Formula, Case, Method, Result
gaseous InH3(AsH3), name: (arsine)trihydridoindium, ωB97M-V//ωB97X-D3(BJ), H-centred 1s character of the orbital holding the additional electron in the structurally relaxed anion 35 %; In-centred 5p character of the orbital holding the additional electron in the structurally relaxed anion 29 %; As-centred 4p character of the orbital holding the additional electron in the structurally relaxed anion 16 %; As-centred 4s character of the orbital holding the additional electron in the structurally relaxed anion 5 %; In-centred 5s character of the orbital holding the additional electron in the structurally relaxed anion 5 %; fraction of the relaxed anion's excess-electron orbital outside the occupied free-atom shells 9 %
gaseous AlCl3(AsH3), name: (arsine)trichloroaluminium, ωB97M-V//ωB97X-D3(BJ), H-centred 1s character of the orbital holding the additional electron in the structurally relaxed anion 36 %; As-centred 4p character of the orbital holding the additional electron in the structurally relaxed anion 20 %; Al-centred 3s character of the orbital holding the additional electron in the structurally relaxed anion 11 %; Cl-centred 3p character of the orbital holding the additional electron in the structurally relaxed anion 10 %; Al-centred 3p character of the orbital holding the additional electron in the structurally relaxed anion 6 %; As-centred 4s character of the orbital holding the additional electron in the structurally relaxed anion 5 %